Calculated properties

monoclinic CoNbHfSi₂ (C2/m) was studied in r2SCAN+rVV10, where its V/N equals 14.6 Å³/atom. Within r2SCAN+SOC, a neutral Y-on-Au antisite in Y2Rh3Au (R-3m) (24-atom cell, from the pure elements) is found to have a defect formation energy of 1.31 eV. A (11-20) film of Sr₂Ba₅ (slab thickness ca. 10 Å, Miller indices {110} referred to the underlying cubic lattice) was studied in HSE06, where its calculated VBM–CBM gap equals 0.00 eV. Within LDA, the (110) surface of MgSc5Ni4 (P4/mmm) (8.9 Å film) (remark: doubtful: it includes the strain energy of another functional's geometry) is found to have a specific surface energy of 1.43 J/m2. Within PBEsol, tetragonal SnZnTl₂Se₄ (I-42m) is found to have a V/N of 26.1 Å³/atom. Sn substituting for Ge (5-fold site) in URh2Ge2 (Cmme) (1 in 12) was studied in PBEsol (remark: not the ground state), where its mean density of states in a window of roughly ±0.4 eV centred on EF equals 1.682 states/eV per atom, its spin polarisation near the Fermi level equals 61.88 %, its net μ_spin per cell equals 11.98 μ_B and its maximum site-projected spin moment equals 1.982 μ_B. Within PBEsol, the (0001) surface of MoIr3 (P63/mmc) (8.7 Å film) is found to have a mean density of states in a window of roughly ±0.2 eV centred on EF of 0.764 states/eV per atom. Within rVV10, a sheet of trigonal VCl₃ (P-31m) (layer number N = 1) is found to have a mean density of states in a window of roughly ±0.2 eV centred on EF of 0.991 states/eV per atom, a spin polarisation near the Fermi level of 100 % and a maximum site-projected spin moment of 1.788 μ_B.